Calculations on Rh–ring bond cleavage in Rh(cyclo[CCHCHCHCH])(CO)2* on Rh(211) to give adsorbed Rh(CO)2 and adsorbed cyclo[CCHCHCHCH] with rev-vdW-DF2 (remark: the saddle has no imaginary mode on a rigid slab; the barrier may be too low, as DFT didn't follow the whole path) yield a Rh–C distance in the transition state, breaking bond of 2.85 Å, a q_Bader(ads) at the TS of -0.69 e and a zero-point energy correction to the forward activation energy of -0.02 eV.